Simulation summary

Ca2LaTaO6 [R-3], at a pressure of 10 GPa
functional: WC
volume per atom: 13.4 Å³/atom

Ti4PAsBi2 [P2/m]
functional: r2SCAN+SOC
density of states N(E) averaged over approximately E_F ± 0.2 eV: 0.607 states/eV per atom

Pt3In [Cmmm]
functional: DFT (r2SCAN)
E_form: -0.35 eV atom⁻¹

Ti2AuC [R-3m]
functional: SOGGA
volume per atom: 13.4 Å³/atom